TaI$_{2}$ adspecies on the Si termination of TaSi$_{2}$(10$\bar{1}$2) by rev-vdW-DF2 (remark: the surface itself rearranges) -> q$_{ads}$ (Bader) -0.06 e, work function shift on adsorption at 1 adsorbate per 1.53 nm² -0.30 eV, highest harmonic wavenumber of the adsorbate 173 cm⁻¹
wurtzite AlN with In on 12.5% of the cation sites and Y on 12.5% of the cation sites, stress-free, one quasi-random Al36In6Y6N48 cell by DFT (PBEsol) -> piezoelectrically stiffened longitudinal sound velocity along the c axis 8.43 km s⁻¹
gas-phase reaction In(iPrCp) → In + iPrCp by ωB97M-V//PBE0-D3(BJ) (remark: not checked against measurements; spin-orbit coupling is treated only roughly) -> BDE_298 297.4 kJ/mol, Gibbs free energy of reaction at 298 K and 1 bar 257 kJ/mol, Gibbs free energy of reaction at 500 K and 1 bar 229 kJ/mol, Gibbs free energy of reaction at 700 K and 1 bar 200 kJ/mol
aqueous-phase scission of the Si-C linkage by HF in the SiF$_{3}$-CH$_{3}$ cluster representing a low-κ SiCOH dielectric, 2 further explicit waters, etchant at 1 mol/L, associative path by PBE0-D3(BJ)/SMD//B3LYP-D4 (remark: this method missed its lab check) -> overall free-energy barrier ΔG‡ (25 °C, largest climb from the reactants or any earlier minimum) 140.4 kJ/mol, base-10 logarithm of the per-bond Eyring rate in s⁻¹ at 25 °C and an etchant concentration of 1 mol L⁻¹ -11.8
Cu in Fm-3m, free-standing 1.86 nm thick (111) film, 9 atomic layers, with 9 N atoms/nm² adsorbed in an ordered layer on the top face, 300 K, current along [10-1] by DFT (r2SCAN) (remark: not checked against measurements; the adsorbed layer is unstable against desorbing as molecules) -> ballistic Landauer conductance per width 18.9 G₀/nm, ballistic electrical conductance divided by cross-section area 0.787 ×10¹⁵ S/m², conductance per unit cross section relative to bulk in the ballistic limit 0.670, conductivity normalised by its bulk value at the same constant τ 0.477, G$_{bal}$/G$_{bal}$,clean along the same crystal direction 0.664
H$_{2}$F$_{3}$⁻-induced Si–Si cleavage of Si(OH)$_{3}$-SiH$_{3}$ in water (cluster model for Si), 3 further explicit waters, etchant at 1 mol/L, associative path by ωB97M-V/SMD//B3LYP-D4 (remark: this method missed its lab check; the change with temperature is unreliable) -> overall free-energy barrier ΔG‡ (80 °C, largest climb from the reactants or any earlier minimum) 61.7 kJ/mol, base-10 logarithm of the per-bond Eyring rate in s⁻¹ at 80 °C and an etchant concentration of 1 mol L⁻¹ 3.7
a-InGaZnO$_{4}$ (cooling rate 3 K/ps), O atom (neighbours Ga at 1.90 Å (which has 3 O), Zn at 1.97 Å (4 O), In at 2.19 Å (5 O), In at 2.32 Å (5 O); 2.32 Å from the defect) at an O vacancy (charge +1; the missing O was bonded to 1 In, 1 Ga and 2 Zn; nearest metals Ga at 1.6 Å, In at 2.1 Å, Zn at 2.5 Å, Zn at 2.5 Å and Zn at 3.7 Å) by HSE06 on r2SCAN geometries (remark: not checked against measurements; a learned potential made the glass; this form is never the stable one in HSE06) -> ¹⁷O isotropic hyperfine coupling constant -71.2 MHz, ¹⁷O hyperfine coupling A$_{xx}$ (smallest-magnitude principal value) -60.4 MHz, intermediate-magnitude principal value of the ¹⁷O hyperfine tensor -60.8 MHz, oxygen-17 principal hyperfine parameter A of largest magnitude -92.4 MHz
surface Si vacancy on Rh/Si-terminated RhSi(010) (MnP structure), ideal cut by RPBE (remark: not checked against measurements) -> effective energy of formation at 300 °C with respect to the bulk stoichiometric crystal 0.66 eV
cleavage of the Ge–Sn bond by aqueous F⁻ in the GeF$_{3}$-SnH$_{3}$ cluster model of GeSn, 3 further explicit waters, etchant at 1 mol/L, associative path by PBE0-D3(BJ)/SMD//B3LYP-D4 (remark: this method missed its lab check) -> G$_{rel}$ (TS4, Ge-O formation, 25 °C, zero at separated reactants) 115.7 kJ/mol, Gibbs energy of the fourth intermediate relative to the separated reactants (with the bond broken and a new group on the center, 25 °C) 80.3 kJ/mol, free energy of TS5 (2 H transfers) relative to isolated reactants at 25 °C 102.0 kJ/mol, free energy of the product complex with respect to the isolated reactants at 25 °C 16.0 kJ/mol
Ru(0001) (clean surface), reaction Hf(MeCp)2Me(OMe) → Hf(MeCp)2(OMe)* + Me* (Hf(MeCp)2Me(OMe) = methoxo(methyl)bis(methylcyclopentadienyl)hafnium) at a full inhibitor layer of acetylacetone (enol) (bound by Hacac → C5H7O2* + ½ H2; 2.5 per nm²), 1.57 nm² cell by r2SCAN+rVV10 (remark: not checked against measurements) -> reaction energy from the separated reactants to the adsorbed products -0.60 eV
W native oxide (a-WO$_{3}$ model, OH coverage 4.1 nm⁻²) versus a-SiO$_{2}$ (OH coverage 4.1 nm⁻²), initial uptake of bis(cyclopentadienyl)ruthenium with no inhibitor, precursor at 10 Pa by transition-state theory on optB88-vdW//r2SCAN+rVV10 (no better than guessing on published processes) (remark: r2SCAN+rVV10 missed its lab check on sticking probabilities; first steps on ideal surfaces, not a film's selectivity; one patch of a glass that a learned potential made; the slab has a lower form; this approach missed its lab check on selectivity; uptake on oxidised W is rough) -> log10 of the uptake rate on oxidised W over that on SiO$_{2}$ at 150 °C 10.1, log10 of the uptake rate on oxidised W over that on SiO$_{2}$ at 250 °C 7.3, log10 of the uptake rate on oxidised W over that on SiO$_{2}$ at 350 °C 5.5
amorphous 3:1:2 indium-gallium-zinc oxide, Zn atom (neighbours O at 1.85, 1.89 and 1.96 Å; nearest metal Zn at 2.98 Å; 2.19 Å from the defect) at an O vacancy (charge +2; the missing O was bonded to 1 In and 2 Zn; nearest metals Zn at 2.2 Å, In at 2.6 Å, Zn at 2.9 Å, Zn at 3.2 Å and In at 3.2 Å) by DFT (r2SCAN) (remark: not checked against measurements; a learned potential made the glass; without the cell's charged background, about 0.2 eV higher per unit of positive charge; with the core hole its sign may differ) -> Zn 1s binding energy shift without final-state effects, relative to the Zn average in the defect-free film 0.94 eV, Zn 1s binding energy shift in the initial-state approximation, relative to the same atom without the defect 1.41 eV
a-Al$_{2}$O$_{3}$ slab with 7.2 surface OH per nm², reaction O-H* + MoCl5 → O-MoCl4* + HCl at a full inhibitor layer of hexanethiol (bound by HexSH + OH* → C6H13S* + H2O; 4.5 per nm²), less one molecule per cell,, 1.11 nm² cell by rev-vdW-DF2//r2SCAN+rVV10 (remark: not checked against measurements; one patch of a glass that a learned potential made; the slab has a lower form) -> apparent activation energy relative to the separated reactants 0.77 eV, activation barrier from the adsorbed state 1.49 eV, transition-state energy difference between the inhibited and uninhibited surfaces (inhibited − uninhibited, each at its best site) 1.79 eV, reaction energy from the separated reactants to the adsorbed products -0.19 eV, reaction energy between isolated reactants and isolated products 0.10 eV
HfSiO$_{4}$ in #141, interstitial magnesium ($\mathrm{Mg_{i}}$) by DD-RSH-CAM -> r$_{min}$(Mg–O), charge state q = +2 1.88 angstrom, r$_{min}$(Mg–O), charge state q = 0 1.85 angstrom
e + Al(NH$_{3}$) → NH$_{3}$+ + Al- + e (ion-pair production, gas phase) by B2GP-PLYP-D3(BJ)//ωB97X-D3(BJ) (remark: not checked against measurements; a structure keeps a stray imaginary mode) -> thermochemical threshold E$_{th}$(0 K) 10.22 eV
gaseous SnF2Br, name: bromodifluorotin by ωB97M-V//ωB97X-D3(BJ) (remark: not checked against measurements) -> vertical ionization potential 10.25 eV, adiabatic ionization energy (AIE) 9.30 eV, VEA 3.40 eV, electron affinity (adiabatic) 4.09 eV, anion vertical electron detachment energy (VEDE) 4.49 eV
reactant complex for gas-phase oxidative addition of NH$_{3}$ to NiCl$_{2}$ to give NiH(NH$_{2}$)Cl$_{2}$, triplet by ωB97X-D3(BJ) -> d(N–H) for the bond broken by the reaction 1.02 angstrom, Mayer bond order of the N–H bond broken in the reaction 0.98, Ni–N distance (bond formed in the reaction) 2.04 angstrom, Ni-N Mayer bond order (bond formed by the reaction) 0.47, Ni–H distance (bond formed in the reaction) 2.58 angstrom, Ni-H Mayer bond order (bond formed by the reaction) 0.00
reaction Ni(EtCp)* + H* → Ni* + EtCpH* on Ni/Si-terminated NiSi(111), EtCpH: 1-ethylcyclopentadiene by RPBE//rev-vdW-DF2 (remark: this method puts whole depositions too far uphill) -> reaction energy at infinite separation of the adsorbed species 0.38 eV
bare ruthenium(0001) versus amorphous SiO$_{2}$, OH coverage 4.1 nm⁻², initial uptake of tricarbonyl(trimethylenemethane)ruthenium after the inhibitor N,N-dimethylaniline (100 Pa; a full layer wherever it stays), precursor at 10 Pa by transition-state theory on rev-vdW-DF2//r2SCAN+rVV10 (no better than guessing on published processes) (remark: this method missed its lab check on sticking probabilities; first steps on ideal surfaces, not a film's selectivity; one patch of a glass that a learned potential made; the limits are for a further step that takes 1 s or no time; the reference surface relaxed to a lower form; the slab has a lower form; this approach missed its lab check on selectivity; uptake on Ru(0001) is rough) -> lower estimate of log10 of the relative uptake rate, Ru(0001) vs. SiO$_{2}$, at T = 250 °C -6.7, lower estimate of log10 of the relative uptake rate, Ru(0001) vs. SiO$_{2}$, at T = 350 °C -5.5, upper estimate of log10 of the uptake rate on Ru(0001) relative to SiO$_{2}$ at 250 °C -4.3, upper estimate of log10 of the uptake rate on Ru(0001) relative to SiO$_{2}$ at 350 °C -1.5
Al$_{0.75}$Sc$_{0.25}$N (wurtzite), Ga content 16.7% of cation sites, stress-free, one quasi-random Al28Sc12Ga8N48 cell, lowest unconstrained path found for polarization reversal in 48 formula units by DFT (LDA) (remark: not checked against measurements) -> polarization switching barrier 79.8 meV per formula unit
(Sc, Mo) co-doped rutile TiO$_{2}$ with 2 Sc and 1 Mo on Ti sites in 8 formula units, lowest arrangement found, stress-free, space group Imm2, the ideal rutile cell's axes a ≤ b, single domain at 0 K and fixed strain by r2SCAN+rVV10 with PBEsol's Born charges and ε∞ (remark: this method missed its lab check; the cell is polar, so this may be a frozen ferroelectric's response; undoped rutile TiO2 comes out much too soft) -> mean static relative permittivity 52.2, a-axis static dielectric constant 53.6, zero-frequency dielectric constant for E ∥ b 53.6, static ε$_{r}$ along c 49.3
isolated system of one neutral magnesium atom and one neutral scandium atom, lowest electronic state found, relative to the separate atoms by scalar-relativistic r2SCAN (remark: not checked against measurements) -> interatomic potential at 1 Å 70.99 eV, interatomic potential at 1.1 Å 47.95 eV, interatomic potential at 1.2 Å 32.12 eV, interatomic potential at 1.3 Å 21.80 eV, interatomic potential at 1.4 Å 15.14 eV, interatomic potential at 1.5 Å 10.80 eV
clean (010) facet of α-MoO$_{3}$, ligand transfer O* + SO2Cl2 → O-SO2Cl* + Cl*, which hands Cl to a top Mo atom (originally bonded to 6 O), 1.29 nm² cell by transition-state theory on rev-vdW-DF2//r2SCAN+rVV10 (remark: not checked against measurements; a lower path may exist; the slab may be too thin) -> log10 of the rate in s⁻¹ at which a free site reacts over the barrier with the gas at 1 Torr, 150 °C -24.1, log10 of the rate in s⁻¹ at which a free site reacts over the barrier with the gas at 1 Torr, 250 °C -19.4, log10 of the rate in s⁻¹ at which a free site reacts over the barrier with the gas at 1 Torr, 350 °C -16.1, log10 of the unimolecular rate constant in s⁻¹ at 150 °C, adsorbed state to transition state -15.0, log10 of the unimolecular rate constant in s⁻¹ at 250 °C, adsorbed state to transition state -9.9, log10 of the unimolecular rate constant in s⁻¹ at 350 °C, adsorbed state to transition state -6.3
aqueous conversion of [Co(C2H8N2)2(H2O)2]²⁺ (octahedral, quartet, ligand bound by 4 amine N) to [Co(C2H8N2)2(H2O)]²⁺ (square pyramidal, doublet, ligand bound by 4 amine N), balanced by liquid water; ligand, in any protonation state: ethylenediamine by r2SCAN-D4/SMD//B3LYP-D4 with no outer waters (remark: not checked against measurements) -> standard Gibbs free energy change at 25 °C -5.1 kJ/mol